DFT results

Cd3ZnTe4 (I-42m) was studied in HSE06 with spin-orbit coupling, where its HSE06 k-linear spin-splitting coefficient at the CBM equals 0.01 eV Å, its HSE06 Rashba fraction of the CBM spin texture equals 0.00 %, its valence-band-edge valley splitting calculated with HSE06 equals 0.000 meV and its difference between the minimum direct gap and the fundamental gap (HSE06+SOC) equals 0.00 eV.